Simulation summary

Compound, Symmetry, Method, Remark, Result
BaCu2S2, P-3m1, rSCAN, doubtful: it includes the strain energy of another functional's geometry, formation energy -1.0 eV per atom
HfNbCu2Si4, P4mm, r2SCAN+SOC, -, density of states within about 0.2 eV of the Fermi level 0.179 states/eV per atom